First-principles data

DFT-PBEsol run on BaSrTi2O6 in P4/mmm, +1.5% biaxial strain in the (001) plane finished: energy relative to the unstrained cell = 5.694 meV/atom, mean in-plane stress, positive in tension = 5.163 GPa
SevenNet-l3i5 (machine-learned potential) run on Ge3Sn in R3m, No. 160, +3% uniaxial strain along [11-20], other dimensions held finished: energy relative to the unstrained cell = 5.606 meV/atom, uniaxial stress, positive in tension = 2.215 GPa
MACE-MPA-0 (machine-learned potential) run on BiRu2AsO6 in R3, No. 146, -0.5% biaxial strain in the (0001) plane (remark: doubtful: it relaxed to a cell whose proportions differ from the given one's by over 8%) finished: energy relative to the unstrained cell = 0.335 meV/atom, mean in-plane stress, positive in tension = -0.833 GPa
PET-OMat-S (machine-learned potential) run on TaNbO5 in P21/m, -2.4% uniaxial strain along [010] finished: energy relative to the unstrained cell = 5.810 meV/atom, uniaxial stress, positive in tension = -5.338 GPa